Relaxed structures from a DFT study of interstitial O near the interface of monoclinic HfO2(001) on amorphous SiO2

They can include metastable forms and reference structures, such as a clean host or a free molecule. Learned potentials proposed many of the starting structures, and made any amorphous part.

A periodic cell (Hf50O179Si39, charge -2), relaxed in r2SCAN:
268
Lattice="11.4649 0 0 0.1224 11.5557 0 0 0 26.6217" pbc="T T T"
O 0.807 4.159 0.025
O 7.475 6.541 0.043
O 10.6 1.998 0.114
O 2.699 8.688 0.089
O 3.472 11.359 0.12
O 8.093 9.129 0.203
O 6.255 4.17 0.345
O 9.851 5.436 0.257
O 1.203 6.79 0.263
O 2.887 2.34 0.533
O 0.57 9.491 0.652
O 7.491 0.361 0.792
Hf 3.373 6.844 0.91
O 5.197 7.414 0.898
Hf 5.684 11.494 0.918
Hf 10.01 9.193 1.072
Hf 0.893 2.32 1.222
Hf 7.864 4.716 1.17
Hf 9.18 0.956 1.423
Hf 4.798 3.296 1.38
Hf 2.434 10.149 1.522
Hf 0.138 5.629 1.554
Hf 6.898 7.92 1.571
O 1.256 0.406 1.806
O 8.42 2.859 1.821
O 3.656 4.964 1.793
O 10.606 7.416 1.986
O 6.041 9.761 1.955
O 10.174 10.803 2.433
O 5.559 1.589 2.45
O 0.947 3.868 2.548
O 7.833 6.213 2.58
O 3.299 8.496 2.61
O 4.031 11.081 2.699
O 10.892 1.84 2.759
O 6.335 4.142 2.839
O 1.725 6.37 2.801
O 8.657 8.757 2.782
O 10.346 5.179 3.206
O 3.561 2.91 3.255
O 1.292 9.834 3.314
O 8.238 0.696 3.354
O 5.98 7.619 3.502
Hf 0.273 0.087 3.66
Hf 7.205 2.428 3.675
Hf 2.683 4.7 3.672
Hf 9.53 7.059 3.721
Hf 4.939 9.382 3.686
Hf 4.049 1.125 4.036
Hf 10.914 3.436 4.145
Hf 1.837 8.021 4.123
Hf 8.707 10.403 4.1
Hf 6.379 5.757 4.193
O 2.009 0.843 4.428
O 8.922 3.136 4.537
O 4.371 5.453 4.504
O 6.717 10.113 4.49
O 11.282 7.637 4.561
O 5.931 1.392 5.066
O 1.36 3.697 5.109
O 10.595 10.62 5.067
O 8.282 5.997 5.178
O 3.714 8.29 5.172
O 4.418 10.774 5.326
O 11.205 1.535 5.354
O 6.662 3.843 5.409
O 2.101 6.144 5.417
O 8.999 8.455 5.405
O 3.655 2.099 5.933
O 1.42 9.035 5.937
O 10.556 4.463 5.973
O 8.33 11.355 5.972
O 6.005 6.647 6.095
Hf 1.651 1.795 6.279
Hf 10.904 8.681 6.333
Hf 6.323 11.024 6.291
Hf 8.543 4.121 6.357
Hf 3.975 6.416 6.368
Hf 9.961 0.473 6.709
Hf 5.38 2.803 6.72
Hf 3.171 9.709 6.722
Hf 0.834 5.122 6.775
Hf 7.757 7.404 6.795
O 2.189 11.5 7.05
O 4.409 4.58 7.148
O 6.75 9.173 7.107
O 9.03 2.296 7.151
O 11.361 6.911 7.239
O 6.266 1.105 7.681
O 1.705 3.409 7.722
O 10.933 10.33 7.659
O 8.629 5.706 7.81
O 4.052 8.014 7.779
O 4.825 10.582 7.928
O 0.155 1.342 7.966
O 7.067 3.679 8.012
O 2.493 5.976 8.041
O 9.4 8.248 8.04
O 8.889 0.139 8.541
O 2.06 9.352 8.512
O 4.33 2.477 8.562
O 11.204 4.753 8.639
O 6.718 7.086 8.715
Hf 7.957 1.916 8.902
Hf 5.711 8.854 8.93
Hf 1.14 11.158 8.874
Hf 3.363 4.251 8.96
Hf 10.278 6.563 9.06
Hf 4.753 0.641 9.284
Hf 9.432 9.88 9.35
Hf 0.21 2.938 9.372
Hf 7.147 5.252 9.441
Hf 2.538 7.607 9.438
O 2.755 0.292 9.682
O 7.438 9.597 9.71
O 9.687 2.475 9.882
O 5.135 4.925 9.858
O 0.577 7.154 9.914
O 11.31 10.167 10.215
O 6.635 0.871 10.261
O 2.074 3.202 10.315
O 9.005 5.434 10.442
O 4.466 7.765 10.401
O 5.172 10.261 10.505
O 0.508 1.03 10.568
O 7.377 3.324 10.551
O 2.864 5.631 10.626
O 9.735 7.968 10.708
O 4.363 1.63 11.096
O 2.148 8.886 11.109
O 9.007 10.991 11.146
O 11.297 3.893 11.269
Hf 2.363 1.23 11.54
O 6.74 6.131 11.503
Hf 9.257 3.641 11.598
Hf 4.74 5.948 11.614
Hf 7.1 10.483 11.591
Hf 0.153 8.298 11.695
Hf 10.667 0.015 11.835
Hf 6.175 2.22 11.801
Hf 3.893 9.488 11.895
Hf 1.608 4.606 12.015
Hf 8.447 7.03 12.319
O 7.564 8.767 12.333
O 3.051 11.161 12.375
O 5.042 3.861 12.494
O 1.496 6.913 12.553
O 11.017 9.866 12.718
O 9.666 1.674 12.824
O 7.236 0.688 12.885
O 2.574 2.905 12.872
O 4.035 7.746 13.012
O 7.637 3.093 13.076
O 9.415 4.936 13.092
O 10.506 7.096 13.141
O 5.492 10.513 13.068
O 0.699 0.647 13.191
O 3.326 5.416 13.246
O 4.782 1.592 13.644
Si 4.038 3.115 13.562
O 0.543 4.817 13.649
Si 2.746 6.9 13.573
Si 8.269 1.719 13.667
Si 10.648 5.616 13.905
Si 5.031 0.026 14.236
O 7.988 6.847 14.264
O 1.596 9.772 14.259
Si 0.825 11.237 14.479
O 3.978 3.595 15.059
O 2.316 7.356 15.066
O 3.94 10.947 15.061
O 10.796 10.962 15.111
O 8.196 1.658 15.292
O 6.141 0.202 15.38
O 8.935 9.01 15.374
O 10.463 5.457 15.496
Si 1.591 8.733 15.522
O 1.547 0.351 15.716
Si 8.124 7.608 15.661
O 11.501 8.54 15.888
Si 10.297 9.647 15.94
Si 6.887 1.325 16.252
O 6.666 7.862 16.288
Si 2.917 11.037 16.295
O 5.986 2.669 16.488
Si 4.602 3.536 16.54
O 2.41 9.531 16.681
O 8.889 6.829 16.888
O 4.759 5.075 16.971
Si 10.152 5.837 17.027
O 3.465 2.85 17.447
O 10.038 10.053 17.461
O 3.47 0.211 17.554
O 4.492 7.637 17.622
O 7.204 0.649 17.68
O 11.413 6.608 17.684
Si 6.036 8.163 17.743
O 6.268 9.749 17.936
O 9.915 4.55 18.014
O 2.447 5.969 18.031
Si 4.05 6.117 18.015
Si 3.044 1.579 18.331
O 1.453 1.52 18.554
Si 6.973 10.976 18.715
Si 1.053 6.239 18.799
O 6.657 7.374 19.019
Si 9.954 10.359 19.031
O 10.726 0.11 19.298
O 8.388 10.569 19.4
Si 10.555 4.164 19.488
O 4.636 5.749 19.457
O 0.516 4.939 19.596
Si 0.296 1.28 19.669
O 3.887 1.668 19.688
O 10.862 2.601 19.686
O 1.2 7.467 19.818
O 5.894 11.386 19.829
O 7.109 4.921 19.917
O 10.574 9.129 19.883
Si 6.099 6.195 20.021
O 1.575 9.963 20.387
Si 0.536 8.728 20.549
Si 4.652 0.63 20.666
O 9.559 4.551 20.684
O 1.071 0.898 21.055
Si 8.022 4.392 21.184
O 3.619 11.267 21.336
O 5.861 6.68 21.527
Si 2.019 11.1 21.46
O 7.688 2.808 21.575
O 5.427 1.406 21.801
O 0.346 8.435 22.128
O 5.476 3.989 22.268
Si 6.288 2.618 22.399
O 7.624 5.253 22.45
Si 5.866 5.553 22.771
O 1.581 10.598 22.939
O 4.209 5.801 23.189
Si 0.622 9.361 23.431
O 6.325 2.202 23.993
O 10.683 9.93 23.968
O 2.122 4.531 24.25
O 10.197 0.863 24.355
O 11.404 3.135 24.419
O 6.308 5.833 24.356
Si 3.628 5.132 24.509
O 3.689 1.423 24.625
O 8.876 6.568 24.575
O 1.288 8.536 24.627
O 8.261 10.618 24.555
O 11.308 5.738 24.699
O 6.918 8.325 24.693
Si 9.806 10.948 24.843
Si 5.036 2.336 24.959
O 4.47 3.827 25.036
Si 0.732 4.436 25.014
Si 7.339 6.802 25.048
Si 11.195 1.768 25.21
Si 7.276 9.694 25.463
Si 10.127 6.43 25.551
O 1.219 1.17 25.667
O 3.536 6.106 25.764
O 5.952 10.477 25.858
Si 2.859 1.143 25.987
O 10.636 7.928 26.023
Si 1.093 8.299 26.228
O 5.323 1.819 26.482
O 10.021 10.949 26.453

A periodic cell (Hf50O179Si39, charge +2), relaxed in r2SCAN:
268
Lattice="11.4649 0 0 0.1224 11.5557 0 0 0 26.6217" pbc="T T T"
O 10.533 1.835 0.11
O 0.546 4.103 0.097
O 2.886 8.66 0.126
O 7.922 8.783 0.09
O 3.509 11.364 0.125
O 6.157 4.558 0.224
O 1.207 6.776 0.252
O 9.642 5.343 0.459
O 0.594 9.342 0.513
O 2.804 2.303 0.561
O 7.455 0.247 0.666
Hf 5.694 11.389 0.704
O 5.427 6.695 1.022
Hf 10.027 9.026 0.972
Hf 3.218 6.733 1.107
Hf 0.782 2.229 1.254
Hf 7.907 4.539 1.288
Hf 9.157 0.768 1.401
Hf 4.615 3.141 1.524
Hf 0.076 5.562 1.611
Hf 2.422 10.116 1.574
O 8.324 2.71 1.747
Hf 6.91 8.017 1.741
O 1.208 0.315 1.786
O 3.544 4.842 1.783
O 5.836 9.663 1.847
O 10.611 7.349 2.016
O 5.431 1.403 2.417
O 10.13 10.666 2.41
O 7.784 6.137 2.498
O 0.885 3.776 2.583
O 3.304 8.313 2.582
O 10.809 1.726 2.741
O 6.277 3.99 2.737
O 8.588 8.657 2.729
O 1.698 6.273 2.772
O 3.875 10.919 2.806
O 10.266 5.081 3.188
O 8.159 0.575 3.285
O 3.506 2.814 3.26
O 1.259 9.722 3.273
O 5.905 7.565 3.481
Hf 7.123 2.278 3.702
Hf 0.338 11.547 3.684
Hf 2.58 4.599 3.763
Hf 9.5 6.965 3.764
Hf 4.842 9.323 3.786
Hf 3.973 0.996 4.096
Hf 8.669 10.319 4.13
Hf 10.844 3.321 4.193
Hf 6.304 5.654 4.203
Hf 1.769 7.938 4.177
O 1.936 0.754 4.429
O 6.653 10.033 4.438
O 8.834 3.037 4.486
O 4.31 5.367 4.46
O 11.241 7.514 4.578
O 5.878 1.309 5.055
O 1.303 3.615 5.126
O 8.217 5.923 5.125
O 10.557 10.545 5.056
O 3.652 8.241 5.171
O 11.146 1.466 5.34
O 6.587 3.779 5.358
O 2.058 6.061 5.4
O 8.959 8.381 5.369
O 4.383 10.715 5.365
O 3.593 2.023 5.921
O 1.36 8.962 5.927
O 8.281 11.285 5.932
O 10.485 4.384 5.95
O 5.946 6.571 6.043
Hf 1.587 1.717 6.328
Hf 6.283 10.943 6.335
Hf 8.468 4.044 6.37
Hf 3.919 6.338 6.407
Hf 10.844 8.607 6.38
Hf 9.906 0.407 6.748
Hf 5.318 2.735 6.75
Hf 0.763 5.048 6.83
Hf 7.696 7.33 6.818
Hf 3.109 9.639 6.789
O 8.966 2.226 7.126
O 4.362 4.517 7.136
O 6.707 9.102 7.09
O 2.141 11.428 7.054
O 11.322 6.848 7.247
O 6.207 1.022 7.668
O 1.648 3.329 7.724
O 10.88 10.254 7.657
O 8.572 5.629 7.774
O 4.003 7.929 7.776
O 4.779 10.495 7.946
O 0.096 1.268 7.956
O 7.005 3.606 7.989
O 2.439 5.895 8.042
O 9.344 8.176 8.029
O 8.827 0.07 8.526
O 4.279 2.417 8.548
O 2.003 9.278 8.518
O 11.148 4.691 8.625
O 6.667 7.018 8.681
Hf 7.909 1.86 8.93
Hf 1.087 11.097 8.911
Hf 3.321 4.194 9.005
Hf 5.663 8.79 8.974
Hf 10.225 6.504 9.1
Hf 4.697 0.582 9.317
Hf 0.157 2.878 9.404
Hf 9.379 9.809 9.389
Hf 7.094 5.191 9.469
Hf 2.494 7.536 9.494
O 2.702 0.24 9.677
O 7.386 9.532 9.72
O 9.633 2.426 9.87
O 5.089 4.874 9.868
O 0.529 7.074 9.938
O 11.266 10.116 10.219
O 6.592 0.831 10.264
O 2.027 3.166 10.313
O 8.97 5.37 10.408
O 4.439 7.721 10.401
O 7.332 3.281 10.544
O 5.133 10.222 10.528
O 0.456 0.981 10.556
O 2.833 5.596 10.652
O 9.688 7.923 10.713
O 4.314 1.608 11.081
O 2.119 8.822 11.119
O 8.969 10.942 11.143
O 11.252 3.848 11.268
O 6.713 6.088 11.512
Hf 2.307 1.198 11.558
Hf 9.213 3.606 11.618
Hf 7.056 10.455 11.623
Hf 4.705 5.898 11.666
Hf 0.116 8.239 11.732
Hf 6.128 2.182 11.821
Hf 3.866 9.452 11.932
Hf 10.751 11.525 11.86
Hf 1.553 4.581 12.064
Hf 8.402 7.013 12.394
O 7.508 8.74 12.354
O 3.029 11.128 12.355
O 5.002 3.842 12.506
O 1.465 6.869 12.597
O 10.994 9.817 12.721
O 9.638 1.651 12.803
O 7.217 0.656 12.89
O 2.537 2.876 12.859
O 4.021 7.678 13.006
O 0.708 0.653 13.147
O 7.606 3.06 13.061
O 9.345 4.927 13.1
O 5.463 10.497 13.102
O 10.473 7.058 13.155
O 3.279 5.373 13.297
O 4.778 1.578 13.614
Si 3.993 3.083 13.57
Si 2.72 6.873 13.619
Si 8.252 1.695 13.67
O 0.463 4.765 13.665
Si 10.581 5.582 13.946
Si 5.039 0.032 14.27
O 8.047 6.922 14.35
O 1.613 9.832 14.268
Si 0.852 11.301 14.483
O 3.868 3.488 15.08
O 2.315 7.415 15.088
O 3.936 11.004 15.101
O 10.801 11.042 15.05
O 8.212 1.673 15.289
O 6.149 0.25 15.406
O 10.406 5.429 15.54
Si 1.605 8.807 15.544
O 8.955 9.12 15.49
O 1.548 0.436 15.716
Si 8.196 7.69 15.75
O 11.512 8.636 15.908
Si 10.341 9.774 15.975
Si 6.895 1.395 16.256
Si 2.911 11.13 16.332
O 6.008 2.755 16.427
O 6.734 7.926 16.367
Si 4.612 3.597 16.501
O 4.775 5.184 16.745
O 2.41 9.617 16.709
O 8.977 6.915 16.969
Si 10.219 5.89 17.076
O 10.209 10.3 17.479
O 3.447 0.34 17.578
O 3.557 2.998 17.555
O 0.083 6.643 17.608
O 4.539 7.742 17.606
O 7.205 0.798 17.723
Si 6.048 8.351 17.751
Si 4.157 6.182 17.873
O 6.282 9.936 17.882
O 2.571 6.023 18.015
O 10.003 4.679 18.173
Si 3.1 1.707 18.393
O 1.52 1.705 18.695
Si 7.03 11.093 18.732
Si 1.186 6.38 18.75
O 6.621 7.695 19.137
Si 10.064 10.565 19.051
O 4.88 5.702 19.238
O 10.757 0.349 19.42
O 8.47 10.674 19.37
Si 10.713 4.365 19.627
O 3.988 1.744 19.727
O 0.665 5.153 19.668
O 1.367 7.694 19.66
Si 0.384 1.46 19.826
O 10.761 9.361 19.893
O 5.974 11.41 19.913
O 11.001 2.819 19.953
Si 6.094 6.435 19.997
O 7.319 5.418 20.223
Si 0.738 8.911 20.485
O 1.826 10.125 20.461
Si 4.827 0.798 20.72
O 9.781 4.87 20.855
O 1.173 1.008 21.198
Si 8.308 5.043 21.441
O 5.466 6.826 21.457
O 3.677 0 21.581
O 5.819 1.722 21.594
Si 2.195 11.252 21.578
O 5.166 4.197 22.034
O 7.73 3.662 22.125
O 0.542 8.491 22.052
Si 6.249 3.038 22.39
O 8.305 6.295 22.51
Si 5.048 5.727 22.562
O 1.709 10.633 23.032
O 3.604 5.935 23.216
Si 0.756 9.347 23.395
O 6.089 5.843 23.804
Si 7.461 6.661 23.845
O 6.151 2.551 23.956
O 10.792 9.803 23.995
O 7.129 8.201 24.208
O 10.17 0.711 24.342
O 11.289 3.011 24.44
O 1.832 4.651 24.463
O 8.292 10.445 24.519
O 1.366 8.416 24.588
O 3.671 1.486 24.691
Si 3.311 5.242 24.651
O 10.866 5.56 24.761
Si 9.826 10.781 24.808
Si 4.921 2.522 24.974
O 4.255 3.975 25.019
Si 0.418 4.367 25.09
O 8.288 6.059 25.106
Si 11.137 1.625 25.204
Si 7.282 9.421 25.268
O 1.181 1.09 25.67
Si 9.762 6.264 25.687
O 5.957 10.206 25.729
O 3.516 6.247 25.856
Si 2.8 1.12 25.999
O 10.209 7.76 25.997
Si 1.391 8.266 26.178
O 9.962 10.782 26.442
O 5.374 2.036 26.49
O 6.135 5.99 26.602

A periodic cell (Hf50O179Si39), relaxed in r2SCAN:
268
Lattice="11.4649 0 0 0.1224 11.5557 0 0 0 26.6217" pbc="T T T"
O 10.5 1.868 0.105
O 0.536 4.094 0.101
O 2.891 8.61 0.133
O 7.996 8.903 0.132
O 3.425 11.278 0.067
O 1.209 6.733 0.225
O 6.078 3.973 0.274
O 6.436 6.574 0.273
O 2.765 2.257 0.511
O 9.619 5.332 0.543
O 0.601 9.323 0.507
O 7.438 0.232 0.67
Hf 5.666 11.354 0.675
Hf 10.011 9.055 0.976
Hf 3.278 6.694 1.106
Hf 0.774 2.229 1.242
Hf 7.625 4.58 1.19
O 5.371 6.656 1.291
Hf 9.102 0.848 1.411
Hf 4.664 3.118 1.379
Hf 0.06 5.571 1.618
Hf 2.42 10.097 1.563
O 3.458 4.768 1.736
Hf 6.912 7.969 1.711
O 1.196 0.309 1.787
O 8.288 2.765 1.779
O 5.785 9.621 1.818
O 10.627 7.375 2.02
O 5.464 1.433 2.374
O 10.119 10.715 2.403
O 0.881 3.769 2.578
O 7.8 6.147 2.584
O 3.298 8.326 2.6
O 10.809 1.746 2.749
O 8.61 8.69 2.726
O 6.248 4.063 2.798
O 1.714 6.286 2.769
O 3.88 10.957 2.766
O 8.166 0.62 3.302
O 3.539 2.826 3.288
O 10.365 5.147 3.291
O 1.252 9.729 3.277
O 6.003 7.647 3.61
Hf 0.216 0.001 3.661
Hf 7.133 2.347 3.662
Hf 2.611 4.582 3.714
Hf 9.485 6.985 3.746
Hf 4.861 9.329 3.751
Hf 3.99 1.024 4.051
Hf 8.672 10.343 4.093
Hf 10.854 3.344 4.181
Hf 6.325 5.705 4.187
Hf 1.774 7.935 4.159
O 1.941 0.769 4.421
O 4.306 5.441 4.431
O 6.654 10.126 4.404
O 8.846 3.071 4.503
O 11.239 7.562 4.579
O 5.879 1.337 5.039
O 1.312 3.621 5.124
O 10.557 10.554 5.052
O 8.238 5.94 5.176
O 3.655 8.247 5.173
O 11.149 1.47 5.343
O 4.38 10.717 5.35
O 6.593 3.798 5.374
O 2.047 6.073 5.406
O 8.948 8.403 5.374
O 3.601 2.01 5.936
O 1.369 8.975 5.934
O 8.29 11.291 5.94
O 10.5 4.365 5.992
O 5.953 6.553 6.095
Hf 1.597 1.729 6.297
Hf 6.288 10.973 6.293
Hf 8.474 4.064 6.359
Hf 3.924 6.356 6.376
Hf 10.849 8.623 6.35
Hf 9.911 0.419 6.721
Hf 5.324 2.747 6.715
Hf 0.774 5.06 6.801
Hf 7.701 7.344 6.802
Hf 3.118 9.653 6.755
O 2.137 11.437 7.049
O 8.964 2.233 7.129
O 4.335 4.514 7.112
O 6.695 9.117 7.071
O 11.313 6.855 7.239
O 6.218 1.044 7.66
O 1.655 3.346 7.725
O 10.885 10.274 7.654
O 8.582 5.646 7.803
O 4.008 7.949 7.774
O 4.782 10.523 7.935
O 0.103 1.288 7.956
O 7.011 3.629 7.993
O 2.446 5.919 8.041
O 9.349 8.195 8.032
O 8.838 0.087 8.531
O 2.014 9.297 8.517
O 4.297 2.437 8.555
O 11.166 4.712 8.644
O 6.682 7.045 8.702
Hf 7.915 1.875 8.906
Hf 5.667 8.809 8.943
Hf 1.093 11.11 8.886
Hf 3.323 4.204 8.975
Hf 10.233 6.516 9.079
Hf 4.709 0.597 9.289
Hf 0.167 2.891 9.382
Hf 7.107 5.208 9.448
Hf 9.387 9.83 9.361
Hf 2.5 7.552 9.46
O 2.711 0.253 9.671
O 7.393 9.551 9.708
O 5.095 4.901 9.849
O 9.639 2.445 9.87
O 0.534 7.105 9.925
O 11.268 10.123 10.213
O 6.598 0.837 10.254
O 2.033 3.17 10.311
O 8.971 5.391 10.433
O 4.436 7.733 10.397
O 7.335 3.294 10.539
O 5.138 10.229 10.514
O 0.463 0.989 10.551
O 2.83 5.598 10.638
O 9.692 7.927 10.723
O 4.323 1.606 11.082
O 2.118 8.842 11.114
O 8.972 10.95 11.142
O 11.259 3.856 11.273
Hf 2.317 1.202 11.537
O 6.714 6.102 11.523
Hf 9.22 3.622 11.603
Hf 4.71 5.916 11.632
Hf 7.063 10.455 11.6
Hf 0.121 8.254 11.712
Hf 6.136 2.188 11.798
Hf 10.755 11.531 11.838
Hf 3.862 9.461 11.907
Hf 1.563 4.583 12.038
Hf 8.419 7.017 12.367
O 7.523 8.744 12.35
O 3.034 11.139 12.363
O 5.008 3.843 12.487
O 1.468 6.88 12.575
O 11.002 9.832 12.72
O 9.642 1.65 12.803
O 7.214 0.66 12.883
O 2.541 2.879 12.855
O 4.015 7.708 13.01
O 0.701 0.654 13.148
O 7.609 3.066 13.056
O 9.364 4.92 13.113
O 5.469 10.494 13.089
O 10.487 7.063 13.158
O 3.292 5.388 13.274
Si 4.001 3.087 13.546
O 4.777 1.579 13.619
Si 2.721 6.881 13.595
Si 8.252 1.698 13.654
O 0.492 4.78 13.666
Si 10.602 5.584 13.941
Si 5.035 0.028 14.248
O 8.072 6.926 14.347
O 1.603 9.817 14.263
Si 0.84 11.286 14.466
O 3.894 3.519 15.054
O 2.3 7.395 15.075
O 3.938 10.988 15.088
O 10.796 11.032 15.06
O 8.204 1.669 15.278
O 6.141 0.233 15.396
O 10.433 5.42 15.544
Si 1.595 8.786 15.531
O 8.94 9.127 15.528
O 1.542 0.412 15.706
Si 8.21 7.674 15.751
O 11.502 8.623 15.911
Si 10.339 9.77 15.986
Si 6.892 1.375 16.24
Si 2.906 11.102 16.309
O 5.997 2.729 16.437
O 6.746 7.862 16.388
Si 4.605 3.578 16.489
O 2.411 9.589 16.694
O 4.78 5.154 16.782
O 9.009 6.913 16.972
Si 10.247 5.883 17.078
O 3.521 2.961 17.505
O 10.233 10.3 17.493
O 3.433 0.304 17.567
O 0.118 6.626 17.612
O 4.553 7.713 17.636
O 7.215 0.771 17.704
Si 6.067 8.313 17.767
Si 4.176 6.153 17.913
O 6.311 9.899 17.866
O 2.592 5.994 18.073
O 10.016 4.689 18.195
Si 3.082 1.678 18.364
O 1.505 1.68 18.682
Si 7.036 11.07 18.715
Si 1.198 6.377 18.778
Si 10.07 10.56 19.064
O 6.635 7.679 19.165
O 4.916 5.677 19.269
O 10.745 0.351 19.444
O 8.472 10.661 19.369
O 3.983 1.732 19.686
Si 10.71 4.371 19.659
O 0.656 5.17 19.708
O 1.377 7.704 19.666
Si 0.386 1.455 19.836
O 10.768 9.358 19.905
O 5.957 11.382 19.875
O 11.015 2.822 19.955
Si 6.113 6.426 20.045
O 7.345 5.423 20.286
Si 0.748 8.917 20.503
O 1.829 10.136 20.459
Si 4.831 0.795 20.682
O 9.778 4.847 20.894
O 1.186 1.011 21.199
O 5.848 1.738 21.494
Si 8.313 5.021 21.517
O 5.466 6.825 21.488
O 3.691 0.006 21.559
Si 2.209 11.253 21.588
O 5.187 4.201 22.02
O 0.559 8.495 22.062
O 7.731 3.624 22.161
Si 6.235 3.014 22.384
Si 5.049 5.716 22.593
O 8.309 6.24 22.608
O 1.737 10.623 23.029
O 3.595 5.897 23.218
Si 0.767 9.349 23.419
O 6.066 5.826 23.844
O 6.055 2.442 23.9
Si 7.451 6.616 23.948
O 10.807 9.839 23.977
O 10.13 0.74 24.324
O 7.19 8.173 24.257
O 11.327 3 24.431
O 1.783 4.745 24.474
O 8.302 10.441 24.503
O 3.492 1.429 24.563
O 1.366 8.41 24.597
Si 3.307 5.204 24.666
O 10.783 5.517 24.788
Si 9.827 10.801 24.81
Si 4.801 2.39 24.899
O 4.171 3.864 24.956
Si 0.392 4.373 25.108
Si 11.109 1.627 25.21
O 8.237 5.982 25.209
Si 7.319 9.418 25.302
O 1.115 1.025 25.675
O 5.962 10.174 25.702
Si 9.725 6.223 25.776
O 3.6 6.198 25.86
Si 2.75 1.059 25.962
O 10.177 7.734 26.014
Si 1.393 8.231 26.195
O 5.163 1.716 26.351
O 9.999 10.808 26.427
